Computed values

[r²SCAN + a wind-force scattering model] Au (gold) in #225, exchange of a solute Ir atom with a neighboring Au vacancy, jump vector (0, 0.5, 0.5) in fractional coordinates, jump length 2.92 Å (remark: this method missed its lab check; may depend on the cell's size): K (= Z*_w·ρ, j ∥ jump direction, negative along the electron flow) = -384 μΩ·cm
[RPBE + a wind-force scattering model] Al (aluminum) in #225, exchange of a solute Mg atom with a neighboring Al vacancy, jump vector (0, 0.5, 0.5) in fractional coordinates, jump length 2.83 Å (remark: the same calculation in r2SCAN missed its lab check; the calculated sign isn't robust): K (= Z*_w·ρ, j ∥ jump direction, negative along the electron flow) = 5 μΩ·cm
[LAK + a wind-force scattering model] Al₈Mo₃ in #12, jump of one matrix molybdenum atom into an adjacent vacant molybdenum site, 3.33 Å hop between equivalent Mo(4i) sites, fractional vector (-0.19, 0, -0.32), β = 101° (remark: the same calculation in r2SCAN missed its lab check; the scattering model may not suit this case; may be far off, as the crystal has few carriers; the calculated sign isn't robust; its sign is often wrong in transition metals): K (= Z*_w·ρ, j ∥ jump direction, negative along the electron flow) = -3448 μΩ·cm
[RPBE + a wind-force scattering model] Ru2Al3 in I4/mmm, jump of one host Al atom into a neighboring Al vacancy, 2.7 Å jump with fractional vector -0.5, -0.5, -0.11, from the 4e Al site to an equivalent one (remark: the same calculation in r2SCAN missed its lab check; its sign is often wrong in transition metals): K (= Z*_w·ρ, j ∥ jump direction, negative along the electron flow) = -115 μΩ·cm